{"compound": "methylated amorphous SiO2 (a model of SiOCH), with 2.8 Si-CH3 and 1.4 OH per nm²", "system": "reaction O-H* + CoCp2 → O-Co(C5H5)* + CpH (CoCp2 = bis(cyclopentadienyl)cobalt), 1.45 nm² cell, gas at 10 Pa", "method": "transition-state theory on optB88-vdW//r2SCAN+rVV10", "remark": "r2SCAN+rVV10 missed its lab check on sticking probabilities; a spin crossing wasn't calculated; one patch of a glass that a learned potential made; the slab may have a lower form", "Arrhenius Ea of the reaction from the adsorbed state at 250 °C [eV]": 1.07, "log10 of the rate constant from the adsorbed state in s⁻¹ at 250 °C": 2.6, "log10 of the backward rate constant (s⁻¹) at 250 °C": 6.1, "log10 of the reaction probability at 250 °C": -9.6}